First-principles data

- BiFeO3 [P4mm], +3% uniaxial strain along [100]: PBEsol+DMFT largest lasting moment of a d shell in the paramagnet 4.667 μB, largest instantaneous moment of a d shell 4.697 μB
- trigonal Nb3ScC2P2 [P3m1, trigonal], +1% uniaxial strain along [1-100]: PBEsol+DMFT largest lasting moment of a d shell in the paramagnet 0.083 μB, largest instantaneous moment of a d shell 1.685 μB, mass enhancement of the quasiparticles 1.064
- rhombohedral Ag3CoSr4 [R-3m, rhombohedral]: PBEsol+DMFT (remark: not the ground state) largest lasting moment of a d shell in the paramagnet 1.474 μB, largest instantaneous moment of a d shell 1.714 μB, mass enhancement of the quasiparticles 2.803
- cubic NbTaCaBaO6 [F-43m, cubic], +3% uniaxial strain along [001]: PBEsol+DMFT largest lasting moment of a d shell in the paramagnet 0.364 μB, largest instantaneous moment of a d shell 1.576 μB, mass enhancement of the quasiparticles 1.277
- tetragonal NiVBaP2 [I-4m2, tetragonal]: PBEsol+DMFT largest lasting moment of a d shell in the paramagnet 0.754 μB, largest instantaneous moment of a d shell 1.990 μB, mass enhancement of the quasiparticles 1.687
- rhombohedral Ni4BaO8 [R-3m, rhombohedral]: PBEsol+DMFT largest lasting moment of a d shell in the paramagnet 1.728 μB, largest instantaneous moment of a d shell 1.809 μB
- rhombohedral Sn3In2Pd3 [R-3m, rhombohedral]: PBEsol+DMFT largest lasting moment of a d shell in the paramagnet 0.015 μB, largest instantaneous moment of a d shell 0.658 μB, mass enhancement of the quasiparticles 1.008
- rhombohedral Al3NiTi2 [R-3m, rhombohedral]: PBEsol+DMFT largest lasting moment of a d shell in the paramagnet 0.391 μB, largest instantaneous moment of a d shell 1.675 μB, mass enhancement of the quasiparticles 1.312
- corundum-type vanadium trioxide, +3% uniaxial strain along [11-20], other dimensions held: PBEsol+DMFT largest lasting moment of a d shell in the paramagnet 1.765 μB, largest instantaneous moment of a d shell 2.103 μB, mass enhancement of the quasiparticles 5.798
- Ti2Zr2O [P4/mmm], -1.6% biaxial strain in the (110) plane: PBEsol+DMFT largest lasting moment of a d shell in the paramagnet 0.296 μB, largest instantaneous moment of a d shell 1.673 μB, mass enhancement of the quasiparticles 1.210
- FeCo4Sn5 [P4/mmm]: PBEsol+DMFT largest lasting moment of a d shell in the paramagnet 0.936 μB, largest instantaneous moment of a d shell 1.884 μB, mass enhancement of the quasiparticles 1.839
- cubic NiCo3Fe12 [Pm-3m, cubic]: PBEsol+DMFT largest lasting moment of a d shell in the paramagnet 2.160 μB, largest instantaneous moment of a d shell 2.536 μB
- trigonal V3SnS5Te3 [P3m1, trigonal]: PBEsol+DMFT largest lasting moment of a d shell in the paramagnet 0.691 μB, largest instantaneous moment of a d shell 1.958 μB, mass enhancement of the quasiparticles 1.588
- tetragonal Co4Mn3 [I4mm, tetragonal]: PBEsol+DMFT largest lasting moment of a d shell in the paramagnet 3.641 μB, largest instantaneous moment of a d shell 3.784 μB
- trigonal Ti6O [P-31c, trigonal], +1.2% biaxial strain in the (10-10) plane: PBEsol+DMFT largest lasting moment of a d shell in the paramagnet 0.115 μB, largest instantaneous moment of a d shell 1.653 μB, mass enhancement of the quasiparticles 1.247
- rhombohedral MnCr3Se8 [R-3m, rhombohedral]: PBEsol+DMFT largest lasting moment of a d shell in the paramagnet 3.087 μB, largest instantaneous moment of a d shell 3.332 μB